DFT results

Calculations on an O atom (bonded to 1 In, 1 Ga and 2 Zn; 3.94 Å from the defect) at interstitial H (charge -1; as a hydroxyl; nearest metals Zn at 2.6 Å, Ga at 2.7 Å, In at 2.7 Å, Zn at 2.8 Å and Ga at 2.8 Å) in InGaZnO₄ (amorphous) with r²SCAN (remark: such values missed their lab check; a learned potential made the glass; metals trap two of the electrons, and in HSE06 such forms are almost never as stable as charge +1; the sign means little, as η is near 1) yield a ¹⁷O C_Q of -2.35 MHz and an electric-field-gradient (EFG) asymmetry η of 0.97.